Computed values

crystal  symmetry  functional  calculated smallest valence-to-conduction band separation at the same k-point [eV]  calculated energy gap including spin-orbit interaction [eV]
SrTa2As2O9  R-3m  HSE06  4.65  4.56